1. gadolinium oxyselenide (Gd$_2$O$_2$Se) [P-3m1]: DFT-r2SCAN bulk modulus 113 GPa